Calculated properties

We ran r²SCAN+rVV10 on wurtzite ZnO doped with 8.33% Ca on the cation sites (single-domain (0001) epitaxial film, +1% biaxial strain, alloy modeled by one Zn44Ca4O48 SQS) (remark: not checked against measurements) and found that its e33 is 1.69 C m⁻², its e31 is -0.60 C m⁻², its e15 is -0.45 C m⁻² and its piezoelectric modulus e31,f of a laterally clamped film is -1.71 C m⁻².